| formula | space group | case | functional | remark | phonon thermal conductivity at 200 K [W m⁻¹ K⁻¹] | phonon thermal conductivity at 400 K [W m⁻¹ K⁻¹] | phonon thermal conductivity at 600 K [W m⁻¹ K⁻¹] |
|---|---|---|---|---|---|---|---|
| 4H-SiC | P63mc | Nb on Si's site, 4H polytype, quasi-cubic (k) Si site, charge +1, no free-carrier scattering, 1e20 defects/cm³, averaged over directions | HSE06 (partly with r2SCAN force constants) + T-matrix and Boltzmann transport | the same calculation in r2SCAN missed its lab check on dopants that give free carriers; the defect's scattering is probably a little low; from a small supercell, whose images affect the defect strongly | 277 | 135 | 93.4 |
| zinc indium gallium oxide ZnInGaO$_4$ | R3m, No. 160 | hydrogen dopant on an oxygen site ($\mathrm{H_{O}}$), ordered cell, site: O (nearest neighbors 1 Ga, 3 Zn), charge state: +1, defect conc.: 1e20 cm^-3, carrier scattering excluded, directional avg. | r2SCAN + T-matrix and Boltzmann transport | this method missed its lab check on dopants that give free carriers; the defect's scattering is probably a little low; the real, disordered material conducts heat much less well | 33.3 | 14.8 | 9.75 |
| wurtzite AlN | P63mc | Zn on Al's site, charge -1, no free-carrier scattering, 1e20 defects/cm³, averaged over directions | HSE06 (partly with r2SCAN force constants) + T-matrix and Boltzmann transport | the same calculation in r2SCAN missed its lab check on dopants that give free carriers; the defect's scattering is probably a little low | 254 | 126 | 87.2 |